Simulation summary

NaGaCr2O8 (C2/m), +3.6% biaxial strain in the (100) plane by DFT (r2SCAN) => volume 13.8 Å³ per atom
CuNi2IO6 (R3) by DFT (r2SCAN) (remark: doubtful) => energy of formation -0.68 eV per atom
tetragonal Al5Ni2Hf (I4/mmm, #139) by PET-OMat-S (machine-learned potential) => volume 14.6 Å³ per atom
RuO4 (C2/c), at 3 GPa by SCAN => calculated smallest direct gap 2.487 eV
L10 IrNb by hybrid DFT (HSE06) => density of states within about 0.2 eV of the Fermi level 0.584 states/eV per atom, mean Fermi velocity 8.457 10⁵ m/s
chalcopyrite silver aluminum disulfide, -2% biaxial strain in the (100) plane by PET-OMat-S+D3(BJ) (machine-learned potential) => energy relative to the unstrained cell 3.227 meV/atom, mean in-plane stress, positive in tension -1.249 GPa
Mg4Pd2GaAl (P-6m2) by LDA+SOC => density of states within about 0.2 eV of the Fermi level 0.321 states/eV per atom
cubic RhRb3H6 (Fm-3m, #225) by PET-MAD-S 1.6 (machine-learned potential) (remark: without LO-TO splitting) => top optical phonon 1894 cm⁻¹
Mg2NCl (P-6m2) by rev-vdW-DF2 => volume 18.4 Å³ per atom
tetragonal Lu3O4Br (P4/mmm, #123) by DFT (r2SCAN) (remark: doubtful: the cell is unstable against strain in DFT) => bulk modulus 67 GPa
EuNi5AsP2 (Cmcm) by PBE+U => lattice constant a 3.667 Å, lattice constant b 11.85 Å, lattice constant c 11.63 Å
trigonal TiNb2Sr3O9 (P-3m1, #164) by GAM => volume 13.2 Å³ per atom